{"compound": "pristine W(110)", "system": "Cl atom (in Cl3Si; bonded to Si) of the adsorbed product of the step SiCl4 → SiCl3* + Cl*, surface concentration Γ = 0.88 nm⁻²", "method": "r²SCAN+rVV10", "remark": "the product may have lower forms", "d_Cl-Si [Å]": 2.07, "vertical position with respect to the top non-H surface atom prior to adsorption [Å]": 4.0}
{"compound": "clean GaAs(110)", "system": "Cl atom (in Cl2HSi; bonded to Si; one of 2 alike) of reacted SiHCl3 (split into Cl2HSi (on As) and Cl (on Ga)), surface concentration Γ = 0.74 nm⁻²", "method": "r²SCAN+rVV10", "remark": "other products may be lower", "d_Cl-Si [Å]": 2.03, "vertical position with respect to the top non-H surface atom prior to adsorption [Å]": 3.1}